Computed values

Calculations on the breaking of the Si-N bond of the SiN_x model cluster Si(NHSiH$_3$)$_3$-NH$_2$ by the H$_3$PO$_4$/H$_3$O⁺ pair in water (3 additional explicit water molecules, 1 M preassociated etchant, associative pathway) with r2SCAN-D4/SMD//B3LYP-D4 (remark: this method missed its lab check; the change with temperature is unreliable; ωB97M-V's Si-N barriers are far below those from measured etch rates) yield a log10 of the Eyring rate per bond in s⁻¹ (80 °C, 1 mol/L of preassociated etchant) of 10.5 and a log10 of the Eyring rate per bond in s⁻¹ (160 °C, 1 mol/L of preassociated etchant) of 10.8.